Hf3GeSi5 (space group Cmcm), (331) surface | PBEsol | WF: 4.41 eV
TcSi2 (space group I4/mmm) | r2SCAN | incompressibility: 224 GPa
CsPt₄CdB₂ (space group I-42m) | r2SCAN | formation energy: -0.31 eV/atom
Co₃Ga₄(010) slab (space group Cmmm), slab: large | r2SCAN | DFT-r2SCAN adsorption energy of atomic carbon: 2.91 eV | DFT-r2SCAN adsorption energy of atomic oxygen: -0.16 eV | difference in adsorption energies (C minus O) at the r²SCAN level: 3.08 eV
LaPtN (space group P4₂/mmc) | r2SCAN | V/N: 18.4 Å^3/atom
Mo₂Ga₃ (space group P4/mbm) | r2SCAN | net magnetic moment μ: 0.00 μB/atom
Mn₃Fe₂Ge₃ (space group P6₃/mcm) | r2SCAN | formation energy: -0.14 eV/atom
TlAgCd₂Se₂S₂(102) slab (space group Fmm2) | r2SCAN | surface energy per unit area: 0.38 J m-2
SrBe₂As₂ (space group Pnma) | HSE06 | calculated E_g (direct): 0.94 eV | calculated SOC-corrected band gap: 0.88 eV
CuSc₂Ti₅O₁₄(01-2) slab (space group P-1), on: cation | r²SCAN+U | E_ads(CO) on a metal or metalloid ion: -0.59 eV
β-YAl3 (space group R-3m) | r2SCAN | V/N: 19.4 Å^3/atom
Rb₂CoSi₃O₉ (space group P-1) | r²SCAN+U (remark: the magnetic order is undecided) | net magnetic moment μ: 0.07 μB/atom